First-principles data

Pt₄Rb₂SeS₅ [Cm] by r2SCANh (remark: doubtful: it includes the strain energy of another functional's geometry) -> energy relative to the composition-weighted average of RbPt₂Se₃ and RbPt₂S₃ in their R3̄m forms 2.444 meV atom⁻¹